First-principles data

| Crystal | Symmetry | Method | Remark | Alloy formation enthalpy from the I4/mmm parent compounds Zr2Pd and Ti2Pd [meV atom⁻¹] |
|---|---|---|---|---|
| ZrTiPd | No. 63 | LAK | doubtful: it includes the strain energy of another functional's geometry | 40.62 |